Simulation summary

| compound | space group | theory | D<sub>calc</sub> [g/cm^3] | E<sub>hull</sub> (compound itself excluded from the hull) [meV per atom] | cohesion energy [eV per atom] |
|---|---|---|---|---|---|
| CuKLa<sub>2</sub>S<sub>4</sub> | C2/m, No. 12 | DFT (r2SCAN) | 3.98 | 54 | 4.95 |